Formula, System, Theory, Result
aqueous [GaF₅]²⁻ ion, "trigonal-bipyramidal geometry, singlet state", ωB97M-V/SMD//B3LYP-D4 with no outer waters, minimum Ga–F Wiberg bond order 0.47; largest WBI among the Ga–F bonds 0.51
aqueous [GaF4(H2O)2]⁻, "octahedral, singlet", ωB97M-V/SMD//B3LYP-D4 with no outer waters, minimum Ga–F Wiberg bond order 0.48; largest WBI among the Ga–F bonds 0.50; Wiberg index of the gallium–water bond 0.28